{"formula": "Ni3UO6", "sg": "R-3", "xc": "r2SCAN+rVV10", "magnetic moment per atom [Bohr magnetons per atom]": 0.00}
{"formula": "Br₆CoLiRb₂", "sg": "P3̄m1, no. 164", "xc": "r2SCAN+rVV10", "magnetic moment per atom [Bohr magnetons per atom]": 0.00}
{"formula": "cesium pentafluoroaluminate", "sg": "P4/mmm, no. 123", "xc": "DFT (PBE)", "magnetic moment per atom [Bohr magnetons per atom]": 0.00}
{"formula": "CsNb₂O₆Rb", "sg": "Amm2, no. 38", "xc": "r2SCAN+rVV10", "magnetic moment per atom [Bohr magnetons per atom]": 0.00}
{"formula": "FeO₆Ru₂", "sg": "P4₂/mnm, no. 136", "xc": "DFT (r2SCAN)", "magnetic moment per atom [Bohr magnetons per atom]": 0.00}
{"formula": "MgN₂Ti", "sg": "Fd3̄m, no. 227", "xc": "DFT (r2SCAN)", "magnetic moment per atom [Bohr magnetons per atom]": 0.00}
{"formula": "Ir₂MnRhSi₂", "sg": "Pm, no. 6", "xc": "DFT (r2SCAN)", "magnetic moment per atom [Bohr magnetons per atom]": 0.00}
{"formula": "iron(II) perrhenate", "sg": "C2/m, no. 12", "xc": "r2SCAN+U", "remark": "the magnetic order is undecided", "magnetic moment per atom [Bohr magnetons per atom]": 0.36}
{"formula": "H₂LiMn", "sg": "P4/mmm, no. 123", "xc": "DFT (r2SCAN)", "magnetic moment per atom [Bohr magnetons per atom]": 0.00}
{"formula": "tetragonal BaNi2As2", "sg": "I4/mmm", "xc": "r2SCAN+rVV10", "magnetic moment per atom [Bohr magnetons per atom]": 0.00}
{"formula": "B₂CsF₇", "sg": "P4̄2₁m, no. 113", "xc": "DFT (PBE)", "magnetic moment per atom [Bohr magnetons per atom]": 0.00}
{"formula": "BeLaPd₂", "sg": "Cmcm, no. 63", "xc": "DFT (r2SCAN)", "magnetic moment per atom [Bohr magnetons per atom]": 0.00}